Task: estimate the DFT (PBEsol) result for TiSiAs (space group P4/nmm, no. 129).
Answer: room-temperature resistivity 19.5 uOhm cm

Q: What does DFT (r2SCAN) give for Be2Pd2LaC (space group I4/mmm, no. 139)?
A: The room-temperature resistivity is 10.8 uOhm cm.

Measurements on MgB2 (P6/mmm) find a resistivity of 14.4 μΩ cm (polycrystal, 300 K, fully dense, minor MgO, four-probe).
Q: What does DFT (r2SCAN) give for AlB2-type magnesium diboride?
A: The room-temperature resistivity is 6.4 uOhm cm.

Task: estimate the DFT (PBEsol) result for LiIr2Ge (space group Fm-3m).
Answer: room-temperature resistivity 2.9 uOhm cm

Q: What does DFT (PBEsol) give for CaBeSi (space group P4/nmm)?
A: The room-temperature resistivity is 57.6 uOhm cm.

Q: What does DFT (PBEsol) give for Au4ThCs (space group P6/mmm, no. 191)?
A: The room-temperature resistivity is 19.2 uOhm cm.

Q: What does DFT (r2SCAN) give for AuCsSi (space group Immm, no. 71)?
A: The room-temperature resistivity is 51.5 uOhm cm.

Q: What does DFT (PBEsol) give for SrAg5 (space group P6/mmm)?
A: The room-temperature resistivity is 7.0 uOhm cm.